{"compound": "amorphous SiO₂ surface with F at an areal density of 4.1 atoms/nm²", "system": "C atom (in C4H12HfO4; bonded to 3 H and O; C-O 1.40 Å; one of 3 alike) of reacted Hf(OMe)4 (split into C3H9HfO3 (on O) and CH3O (on Si)), surface concentration Γ = 0.69 nm⁻²", "method": "r2SCAN on r2SCAN+rVV10 geometries", "remark": "one small patch, and a learned potential made the glass; the surface is metastable, as it has a lower form; other products may be lower", "ground-state Bader charge of C [e]": 0.52, "Bader charge on C in the core-hole state, including the charge of the hole [e]": -0.53, "screening electrons gained by the adsorbate with the core hole (Bader count, which overstates charge transfer)": 0.09, "spread of the C 1s initial-state shifts across like atoms (highest minus lowest) [eV]": 0.17}
{"compound": "hydroxylated monoclinic HfO₂(-111) surface (2.3 terminal OH/nm², 2.3 bridging OH/nm²)", "system": "C atom (in C6H18HfN3; bonded to 3 H and N; one of 6 alike) of the adsorbed product of the step O-H* + HfCp(NMe2)3 → O-Hf(NMe2)3* + CpH, surface concentration Γ = 0.76 nm⁻²", "method": "r2SCAN on r2SCAN+rVV10 geometries", "remark": "the product may have lower forms", "ground-state Bader charge of C [e]": 0.37, "Bader charge on C in the core-hole state, including the charge of the hole [e]": -0.74, "screening electrons gained by the adsorbate with the core hole (Bader count, which overstates charge transfer)": 0.18, "spread of the C 1s initial-state shifts across like atoms (highest minus lowest) [eV]": 0.19}
{"compound": "Ru(0001), with a quarter layer of O in hcp hollows (2×2)", "system": "C atom (in C4F5; bonded to F and 2 C, and to Ru of the surface; one of 2 alike) of reacted hexafluorobutadiene (split into F (on Ru) and C4F5 (on O and Ru)), coverage 0.99 per nm²", "method": "r2SCAN on r2SCAN+rVV10 geometries", "remark": "other products may be lower", "ground-state Bader charge of C [e]": 0.47, "Bader charge on C in the core-hole state, including the charge of the hole [e]": -0.39, "screening electrons gained by the adsorbate with the core hole (Bader count, which overstates charge transfer)": 0.92, "spread of the C 1s initial-state shifts across like atoms (highest minus lowest) [eV]": 0.18}